Calculated properties

compound  symmetry  theory  density ρ [g/cc]
Sc6IrGe2  P-62m  DFT (r2SCAN)  5.46
AgCd3Hf3F20  P63/m  DFT (r2SCAN)  5.61